Zn3NiBa2Ge4 in P-4m2
functional: r²SCAN
plasma energy ħω_p: 4.15 eV
√⟨v_F²⟩: 5.96 ×10⁵ m/s
ρ·λ: 18.7 ×10⁻¹⁶ Ω m²
lowest plasma frequency ωp: 2.61 eV
ωp,max: 4.74 eV
ρλ product along the best axis: 14.5 ×10⁻¹⁶ Ω m²

SrRa2N2 in P-3m1
functional: r²SCAN+rVV10
plasma energy ħω_p: 0.45 eV
√⟨v_F²⟩: 2.29 ×10⁵ m/s
ρ·λ: 832 ×10⁻¹⁶ Ω m²
lowest plasma frequency ωp: 0.27 eV
ωp,max: 0.52 eV
ρλ product along the best axis: 665 ×10⁻¹⁶ Ω m²

SnAg in P21/m
functional: r²SCAN
plasma energy ħω_p: 7.61 eV
√⟨v_F²⟩: 11.6 ×10⁵ m/s
ρ·λ: 10.4 ×10⁻¹⁶ Ω m²
lowest plasma frequency ωp: 6.79 eV
ωp,max: 8.70 eV
ρλ product along the best axis: 8.19 ×10⁻¹⁶ Ω m²

PdTi3O in Pm-3m
functional: r²SCAN
plasma energy ħω_p: 3.56 eV
√⟨v_F²⟩: 2.99 ×10⁵ m/s
ρ·λ: 13.6 ×10⁻¹⁶ Ω m²
degree of transport spin polarisation: -18 %

Cu3Pt4Mg in Pmma
functional: r²SCAN
plasma energy ħω_p: 4.82 eV
√⟨v_F²⟩: 5.53 ×10⁵ m/s
ρ·λ: 12.9 ×10⁻¹⁶ Ω m²
lowest plasma frequency ωp: 4.54 eV
ωp,max: 5.06 eV
ρλ product along the best axis: 10.5 ×10⁻¹⁶ Ω m²

Ru6TaSc5 in Cmmm
functional: r²SCAN
plasma energy ħω_p: 6.05 eV
√⟨v_F²⟩: 6.29 ×10⁵ m/s
ρ·λ: 9.13 ×10⁻¹⁶ Ω m²
lowest plasma frequency ωp: 5.94 eV
ωp,max: 6.20 eV
ρλ product along the best axis: 8.94 ×10⁻¹⁶ Ω m²

Sn15Ca4Sr in P4/mmm
functional: r²SCAN
plasma energy ħω_p: 4.58 eV
√⟨v_F²⟩: 9.04 ×10⁵ m/s
ρ·λ: 22.9 ×10⁻¹⁶ Ω m²
lowest plasma frequency ωp: 4.52 eV
ωp,max: 4.62 eV
ρλ product along the best axis: 22.5 ×10⁻¹⁶ Ω m²

Ta4PdCo2S12 in C2/m
functional: r²SCAN+rVV10
plasma energy ħω_p: 0.46 eV
√⟨v_F²⟩: 2.36 ×10⁵ m/s
ρ·λ: 608 ×10⁻¹⁶ Ω m²
lowest plasma frequency ωp: 0.09 eV
ωp,max: 0.73 eV
ρλ product along the best axis: 267 ×10⁻¹⁶ Ω m²

In6Pd3Sr2 in P-62m
functional: r²SCAN
plasma energy ħω_p: 4.53 eV
√⟨v_F²⟩: 7.13 ×10⁵ m/s
ρ·λ: 17.8 ×10⁻¹⁶ Ω m²
lowest plasma frequency ωp: 4.30 eV
ωp,max: 4.96 eV
ρλ product along the best axis: 14.5 ×10⁻¹⁶ Ω m²

NiCl6F2 in C2/m
functional: r²SCAN+U+rVV10
plasma energy ħω_p: 3.19 eV
√⟨v_F²⟩: 5.22 ×10⁵ m/s
ρ·λ: 26.3 ×10⁻¹⁶ Ω m²
lowest plasma frequency ωp: 0.19 eV
ωp,max: 5.47 eV
ρλ product along the best axis: 8.95 ×10⁻¹⁶ Ω m²

Al2Au5 in C2/c
functional: r²SCAN
plasma energy ħω_p: 5.99 eV
√⟨v_F²⟩: 9.62 ×10⁵ m/s
ρ·λ: 13.8 ×10⁻¹⁶ Ω m²
lowest plasma frequency ωp: 5.73 eV
ωp,max: 6.39 eV
ρλ product along the best axis: 12.5 ×10⁻¹⁶ Ω m²

InZn3Au4 in Pmma
functional: r²SCAN
plasma energy ħω_p: 7.84 eV
√⟨v_F²⟩: 13.3 ×10⁵ m/s
ρ·λ: 11.0 ×10⁻¹⁶ Ω m²
lowest plasma frequency ωp: 7.58 eV
ωp,max: 8.03 eV
ρλ product along the best axis: 10.6 ×10⁻¹⁶ Ω m²